Calculated properties

* a-Al2O3 with a surface OH coverage of 7.2 per nm², reaction [C2F3O2]* + Mo(CO)6 → [C2F3O2]Mo(CO)5* + CO at a full inhibitor layer of CF3COOH (bound by CF3COOH + OH* → C2O2F3* + H2O; 3.6 per nm²), 1.11 nm² cell, gas at 10 Pa: transition-state theory on optB88-vdW//r2SCAN+rVV10 (remark: not checked against measurements; an unconfirmed saddle; one patch of a glass that a learned potential made; the slab has a lower form; with estimated vibrations) Arrhenius activation energy referenced to the adsorbed state at 250 °C 1.52 eV, log10(k/s⁻¹) from the adsorbed state at 250 °C -1.8, log10(k_−1/s⁻¹) for the reverse step at 250 °C 8.4, log10 of the reactive uptake coefficient at 250 °C -11.7
* bare Ru(0001), reaction Ru(C6H6)(chd) → C12H13Ru* + H* (by C-H scission; Ru(C6H6)(chd) = (benzene)(1,3-cyclohexadiene)ruthenium) at a full inhibitor layer of (dimethylamino)trimethylsilane (bound by SiMe3(NMe2) → SiC5H14N* + ½ H2; 1.9 per nm²), less one molecule per cell,, 1.57 nm² cell, gas at 10 Pa: transition-state theory on r2SCAN+rVV10 (remark: not checked against measurements; a higher saddle may lie on the way; with estimated vibrations) Arrhenius activation energy referenced to the adsorbed state at 250 °C 0.05 eV, log10 of the forward prefactor in s⁻¹ at 250 °C, with the adsorbed state as the initial state 13.1, log10(k/s⁻¹) from the adsorbed state at 250 °C 12.6, log10(k_−1/s⁻¹) for the reverse step at 250 °C 9.2, log10 of the reactive uptake coefficient at 250 °C 0.0
* methylated amorphous SiO2 with 2.8 × 10¹⁴ Si-CH3/cm² and 1.4 × 10¹⁴ OH/cm² (SiOCH model), reaction O-H* + GeH4 → O-GeH3* + H2, 1.45 nm² cell, gas at 10 Pa: transition-state theory on optB88-vdW//r2SCAN+rVV10 (remark: r2SCAN+rVV10 missed its lab check on sticking probabilities; one patch of a glass that a learned potential made; the slab may have a lower form) Arrhenius activation energy referenced to the adsorbed state at 250 °C 1.87 eV, log10(k/s⁻¹) from the adsorbed state at 250 °C -6.7, log10(k_−1/s⁻¹) for the reverse step at 250 °C -9.4, log10 of the reactive uptake coefficient at 250 °C -17.6
* pristine W(110), reaction TaCl5 → TaCl4* + Cl* at a full inhibitor layer of aniline (bound by aniline → C6H6N* + ½ H2; 2.0 per nm²), less one molecule per cell,, 1.48 nm² cell, gas at 10 Pa: transition-state theory on r2SCAN+rVV10 (remark: not checked against measurements; the inhibitors move aside, over an unknown barrier; with estimated vibrations) Arrhenius activation energy referenced to the adsorbed state at 400 °C 0.10 eV, log10 of the forward prefactor in s⁻¹ at 400 °C, with the adsorbed state as the initial state 13.2, log10(k/s⁻¹) from the adsorbed state at 400 °C 12.5, log10(k_−1/s⁻¹) for the reverse step at 400 °C 12.6, log10(r_fwd / s⁻¹) per site at 400 °C, reverse reaction neglected 4.0